{"formula": "scheelite-type calcium molybdate", "case": "+2% biaxial strain parallel to (001)", "xc": "DFT (r2SCAN)", "strain energy [meV per atom]": 5.301, "average in-plane stress (tensile positive) [GPa]": 3.109}